DFT results

RbFe2O2(PO4) (I-42d) was studied in r2SCAN meta-GGA, where its ΔEf equals -2.00 eV/atom. Within r2SCAN meta-GGA, U2Pt (Pnma) is found to have a ΔEf of -0.45 eV/atom. Within HSE06 hybrid DFT, tetragonal CaTiO3 (I4/mcm) is found to have a ΔEf of -3.26 eV/atom. Measurements on CaTiO3 (perovskite, Pnma) find a formation enthalpy of -1658.5 kJ/mol (298 K). KRuO3 (P63/mmc) was studied in r2SCAN meta-GGA, where its ΔEf equals -1.43 eV/atom.